Crystal; Symmetry; Case; experiment; Functional; Remark; Result
Al4P2AsBi; Pmm2; at 1.5 GPa; -; LDA; -; mean atomic volume 22.4 Å^3/atom
magnesium germanium phosphide; R-3m; -; -; r2SCAN; -; mean atomic volume 17.7 Å^3/atom
scandium bismuth aluminum oxide Sc2BiAlO6; R3; -; -; MACE-MPA-0+D3(BJ) (machine-learned potential); -; bulk modulus B0 160 GPa
Na3VO4; I-42m; +0.8% biaxial strain in the (001) plane; -; r2SCAN0; -; computed direct gap Eg,dir 6.757 eV
cadmium mercury sulfide Cd5HgS6; Cm; +1.5% biaxial strain in the (001) plane; -; PBEsol; -; "maximum first-shell bond length around cadmium 2.545 angstrom; lattice strain perpendicular to the (001) planes -1.373 %"
SrPbAsBr; Pmm2; -; -; HSE06@PBE; -; computed band gap Eg 0.77 eV
GeBi2Te4; I-4m2; -; GeBi2Te4 (trigonal, R-3m): density 7.512 g/cm³ (calculated from X-ray cell); r2SCAN; -; "mass per unit volume 7.065 g/cm^3; mean nearest-neighbour (NN) spacing 3.046 angstrom; lattice parameter a 6.205 angstrom; unit-cell edge length c 12.22 angstrom; average distance from the Bi site to its 6 nearest neighbors 3.114 angstrom"
ScBi2FeO6; R3; -0.75% uniaxial strain along [0001]; -; PBEsol; not the ground state; mean atomic volume 12.9 Å^3/atom